DFT results

| Compound | Case | Theory | Remark | Result |
|---|---|---|---|---|
| a regular Si-Si bond with added NH near the interface of SiO2 on relaxed Si0.25Ge0.75(001) | 0.7 Å into the Si0.25Ge0.75 from interface 2 | HISS | one site in one model; a lower structure may be missing; not checked against measurements | passivation reaction energy (negative = exothermic) with N2 and H2 molecules as reservoirs, EF at mid-gap of Si0.25Ge0.75 -1.50 eV; passivation reaction energy (negative if exothermic) from NH3, releasing H2 (Fermi level at mid-gap of Si0.25Ge0.75) -0.28 eV |
| N3≡Si• + NH2 near the polar-face Si3N4/GaN interface | GaN(000-1)/a-Si3N4, N face, interface 2, distance 1.0 Å into a-Si3N4 | r2SCAN meta-GGA | one site in one model; the site was built around H, so may be tight; a lower structure may be missing; not checked against measurements | passivation reaction energy (negative = exothermic) with N2 and H2 molecules as reservoirs, EF at mid-gap of GaN -1.62 eV; reaction energy for defect + NH3 → passivated defect + 1/2 H2 (negative if exothermic), Fermi level at midgap of GaN -0.63 eV |